DFT results

C3NH5Cl, two-dimensional (2D) nanosheet by rVV10 (remark: doubtful) -> hole mass (harmonic mean over directions) 2.832 m_e
K2Li2HfSe4 (C2/m) by PET-OMAD-S+D3(BJ) (machine-learned potential) -> bulk modulus 40 GPa
Ga5As2Sb3 (R-3m), at the lattice parameters of In5As2Sb3 by r²SCAN -> density of states within about 0.2 eV of the Fermi level 0.564 states/eV per atom
YCoGa5 (P4/mmm), (001) in-plane biaxial strain of +2.25%, no out-of-plane cell relaxation by r²SCAN -> density of states within about 0.2 eV of the Fermi level 0.270 states/eV per atom, energy relative to the unstrained cell 10.70 meV/atom, mean in-plane stress, positive in tension 4.547 GPa